Computed values

According to ωB97M-V/C-PCM//B3LYP-D4 with no outer waters, the aqueous equilibrium [Ge(C2H3O2)(OH)3(H2O)] + C2H4O2 ⇌ [Ge(C2H3O2)(C2H4O2)(OH)3] + H2O (ligand, in any protonation state: acetate) (remark: not checked against measurements, and ωB97M-V/SMD's mean absolute error on binding constants is 8.1 log units) has a log10(Keq) at T = 25 °C of 1.0.

According to DFT-r2SCAN, interstitial Zr in amorphous Ti42C17N41 (initially placed in the largest voids and relaxed, averaged over sites) (remark: a learned potential made the glass) has a Bader charge of Zr at rest of 2.09 e, a Bader volume of Zr at its equilibrium site of 12.6 Å3, a local moment on the Zr atom at its resting site of 0.0 Bohr magnetons and a shortest Zr–X distance (X = any atom), relaxed geometry of 2.12 Å.

According to r2SCAN+rVV10, the removal of one surface atom as Ir(g) on Ir(111) surface carrying 15.7 adsorbed sulfur atoms per nm², with no termination before adsorption (surface unit cell of 0.76 nm²) (remark: not checked against measurements; a rebuilt layer, which a real surface needn't reach; an upper bound) has an energy of removal at the most favourable site found, using surface ligands where any are needed of 7.81 eV.

According to B2GP-PLYP-D3(BJ)//ωB97X-D3(BJ), the fragmentation of an isolated BH2(NH3) molecule into BH2⁻ and NH3 upon electron attachment (remark: not checked against measurements; a ground state's spin is unsure) has a thermodynamic energy threshold E_thr at 0 K of 1.09 eV.

At the DFT (LDA) level, Pca2_1 ZrO2:(Al,Gd) with 3.12% Al and 3.12% Gd on the cation sublattice and 1.56% charge-compensating V_O on the O sublattice (fully relaxed at zero stress, one Zr30AlGdO63 special quasirandom structure, uniform switching path that exchanges the polar and spacer layers) (remark: not checked against measurements) shows a polarisation switching barrier of 26.1 meV per formula unit, an energy difference between the reversed and initial states at fixed dopant positions of 23.2 meV per formula unit and a ½ΔP on switching, c-axis component of 47.3 μC/cm2.

At the optB88-vdW//rev-vdW-DF2 level, the dissociation of adsorbed AlBrI3 into adsorbed AlI3 and Br on the Al/Sc-terminated Al3Sc(111) surface (remark: this method puts whole depositions too far uphill) shows a reaction energy E_rxn, non-interacting separate adsorbates of -0.81 eV.

According to r2SCAN ΔSCF on HSE06 geometries, a Si atom (bonded to 1 O at 1.68 Å and 2 Si at 2.37 to 2.41 Å; 1.4 Å from the defect's centre; 0.6 Å into the Si0.75Ge0.25 from the interface) at an O vacancy (charge 0; 0.2 Å into the Si0.75Ge0.25 from the interface) in a stack of SiO2 on Si0.75Ge0.25(001) pseudomorphic to Si (remark: atoms' shifts narrowly missed their lab check; one small model of the interface; the alloy is an ordered stand-in; the frozen core made Si's shifts 12% too large in test molecules) has a Si 2p binding energy shift with respect to the same atom without the defect of -0.73 eV.

According to transition-state theory on optB88-vdW//r2SCAN+rVV10, the reaction O-H* + BuCHCH2 → O-(BuCHCH2·H)* (BuCHCH2 = 1-hexene) on amorphous Al2O3 with 7.2 OH per nm² (1.11 nm² cell, gas at 10 Pa) (remark: r2SCAN+rVV10 missed its lab check on sticking probabilities; one patch of a glass that a learned potential made; the product can fall back, so it assumes a further step that takes 1 s; the slab has a lower form) has a log10 of the net turnover frequency in s⁻¹ at 150 °C, neglecting competing reactions of -8.8, a log10 of the net turnover frequency in s⁻¹ at 250 °C, neglecting competing reactions of -7.5, a log10 of the net turnover frequency in s⁻¹ at 350 °C, neglecting competing reactions of -7.8 and a log10 of the net turnover frequency in s⁻¹ at 450 °C, neglecting competing reactions of -8.8.

According to PBEsol on rescaled r2SCAN geometries, a free-standing (110) slab, 0.99 nm thick, of CuAl2 in I4/mcm, no. 140 (9-layer slab, Al-terminated on both sides, outermost Al–Al interlayer spacing 1.35 Å before relaxation, ordered O adlayer on the top surface at 4.9 atoms/nm², transport along [001] at 300 K) (remark: not checked against measurements) has a width-normalized ballistic conductance at ΔEF = -0.2 eV of 7.29 G₀/nm, a width-normalized ballistic conductance at ΔEF = -0.1 eV of 7.47 G₀/nm, a width-normalized ballistic conductance at ΔEF = +0.1 eV of 7.16 G₀/nm and a width-normalized ballistic conductance at ΔEF = +0.2 eV of 6.17 G₀/nm.

At the ωB97M-V/C-PCM//B3LYP-D4 level, the aqueous cleavage of the Si-Si bond of Si(OH)-Si under the dimer of a nine-atom cage cut from Si(100) and capped with H (a cluster model of silicon) by water (direct reaction in pure water with 3 more waters included explicitly, no intermediate adduct) (remark: this method missed its lab check; the change with temperature is unreliable) shows a decadic logarithm of the Eyring–Polanyi rate per bond in s⁻¹ at 80 °C in neat water of -3.4 and a decadic logarithm of the Eyring–Polanyi rate per bond in s⁻¹ at 160 °C in neat water of -2.1.

At the r2SCAN+rVV10 level, a 3-atom Rh cluster on α-cristobalite SiO2(101) with 4.9 Si-CH3 per nm² (lowest form found, unreacted with the surface) (remark: this method missed its lab check; rests on an intact structure that is metastable against reacting with the surface) shows a formation energy per atom relative to the bulk metal of 3.45 eV and a cluster binding energy per atom with respect to atoms in vacuum (> 0 if bound) of 2.34 eV.

According to optB88-vdW//r2SCAN+rVV10, the reaction N-H* + Mo(NtBu)2(NMe2)2 → N-Mo(NtBu)2(NMe2)* + HNMe2 (Mo(NtBu)2(NMe2)2 = bis(tert-butylimido)bis(dimethylamido)molybdenum) at a full inhibitor layer of acetic acid (bound by AcOH + NH2* → C2H3O2* + NH3; 4.3 per nm²), less one molecule per cell, on amorphous Si3N4 film surface with NH2 and NH site densities of 4.3 and 4.3 nm⁻², respectively (1.16 nm² surface unit cell) (remark: not checked against measurements; its edge-sharing tetrahedra may be unusually reactive; one patch of a glass that a learned potential made; the separated products may be too high; the slab has a lower form) has a reaction energy from the separated reactants to the separated products of -0.52 eV.